amorphous gallium-zinc oxide (5:1 Ga:Zn), 60 Ga atoms, quenched structure 4, no defects by HSE06 on r2SCAN geometries (remark: such values missed their lab check; a learned potential made the glass) → average magnitude of the ⁷¹Ga quadrupole coupling constant C_Q over all Ga atoms 16.9 MHz, ⟨abs(C_Q)⟩ of ⁷¹Ga over the 31 sites with 4 Ga–O bonds each 18.5 MHz, ⟨abs(C_Q)⟩ of ⁷¹Ga over the 28 sites with 5 Ga–O bonds each 15.8 MHz